Calculated properties

Within rVV10, the (0 1 0) facet of C2CoPu (Amm2) (6.7 Å film) (remark: doubtful) is found to have a work function of 4.08 eV.
The (11-20) surface of TiCuAl2 (R-3m) (7.1 Å film) was studied in hybrid DFT (HSE06), where its density of states within about 0.2 eV of the Fermi level equals 0.509 states/eV per atom.
The (1 0 0) facet of Ag2AlBSe4 (I-4) (8.6 Å film) was studied in hybrid DFT (HSE06), where its electron affinity equals 4.24 eV.
Ag2CuPS4 (Aem2) was studied in DFT (PBEsol), where its hole mass (harmonic mean over directions) equals 0.852 m_e.